Computed values

H interstitial near the o-HfO2(100)/a-Al2O3 interface, 3.6 Å inside a-Al2O3 from interface 1, coordinated by 1 O (q = +1) or 2 Al (q = -1) by HSE06 (remark: one site in one model; a metastable level; includes a wider rearrangement of the stack; this method missed its lab check) -> trap energy above the o-HfO2 valence band maximum, +1/0 transition 5.65 eV, thermodynamic (+1/0) charge-state transition level below the CB minimum of orthorhombic-phase HfO2 0.38 eV, (+1/0) charge transition level above the VBM of amorphous Al2O3 5.21 eV, EC − Et (+1/0, a-Al2O3) 0.22 eV